dissociation of gaseous Nb(OH)₃⁻ into Nb(OH)₂ and OH⁻ | ωB97M-V//ωB97X-D3(BJ) (remark: not checked against measurements) | dissociation energy at 0 K: 3.19 eV
gas-phase dissociation TaCl5(PH3)⁺ (in loosely held pieces) → TaCl5⁺ + PH3 | ωB97M-V//ωB97X-D3(BJ) (remark: not checked against measurements; DFT may falsely share the charge between the ion's pieces) | dissociation energy at 0 K: 1.49 eV
gas-phase dissociation ZnMe(NEtMe)⁺ → ZnMe⁺ + NEtMe | ωB97M-V//ωB97X-D3(BJ) (remark: not checked against measurements) | dissociation energy at 0 K: 2.99 eV
gas-phase dissociation WPhCl5⁻ → WCl5⁻ + Ph | ωB97M-V//ωB97X-D3(BJ) (remark: not checked against measurements; far from the other functionals) | dissociation energy at 0 K: 1.92 eV
the gas-phase dissociation Hf(NMe2)2(OEt)⁺ → Hf(NMe2)2 + OEt⁺ (rearranged) | ωB97M-V//ωB97X-D3(BJ) (remark: not checked against measurements) | dissociation energy at 0 K: 5.69 eV
gas-phase dissociation ReO2Me⁺ → Re(O)Me⁺ + O | ωB97M-V//ωB97X-D3(BJ) (remark: not checked against measurements; a ground state's spin is unsure) | dissociation energy at 0 K: 6.05 eV
gas-phase dissociation Si(iPr)Cl3⁺ → Si(iPr)Cl2 + Cl⁺ | ωB97M-V//ωB97X-D3(BJ) (remark: not checked against measurements) | dissociation energy at 0 K: 8.15 eV
gas-phase dissociation WPhCl5⁻ → WPhCl4 + Cl⁻ | ωB97M-V//ωB97X-D3(BJ) (remark: not checked against measurements; far from the other functionals) | dissociation energy at 0 K: 2.26 eV
gas-phase dissociation Mg(vinyl)2⁻ → Mg(vinyl)⁻ + C2H3 | ωB97M-V//ωB97X-D3(BJ) (remark: not checked against measurements) | dissociation energy at 0 K: 2.31 eV
gas-phase dissociation MnCp2⁻ → MnCp⁻ + Cp | ωB97M-V//ωB97X-D3(BJ) (remark: not checked against measurements; the double hybrid and the other functionals disagree) | dissociation energy at 0 K: 2.61 eV
anion dissociation (ZrF<sub>2</sub>Cl<sub>2</sub>⁻ → ZrFCl<sub>2</sub>⁻ + F, gas phase) | ωB97M-V//ωB97X-D3(BJ) (remark: not checked against measurements; a ground state's spin is unsure) | dissociation energy at 0 K: 6.44 eV
gas-phase dissociation TeEtF⁺ → TeF + C2H5⁺ | ωB97M-V//ωB97X-D3(BJ) (remark: not checked against measurements) | dissociation energy at 0 K: 1.88 eV
gas-phase dissociation AlCl2(OtBu)⁻ → AlCl2 + OtBu⁻ | ωB97M-V//ωB97X-D3(BJ) (remark: not checked against measurements) | dissociation energy at 0 K: 4.00 eV
gas-phase fragmentation of the Os(OH)⁻ anion to Os⁻ + OH | ωB97M-V//ωB97X-D3(BJ) (remark: not checked against measurements) | dissociation energy at 0 K: 3.88 eV
removal of a neutral OH fragment from Mo(OH)<sub>2</sub>⁺ in vacuum to leave Mo(OH)⁺ | ωB97M-V//ωB97X-D3(BJ) (remark: not checked against measurements) | dissociation energy at 0 K: 4.60 eV
reaction GeHBr⁺(g) → GeBr⁺(g) + H(g) | ωB97M-V//ωB97X-D3(BJ) (remark: not checked against measurements) | dissociation energy at 0 K: 0.81 eV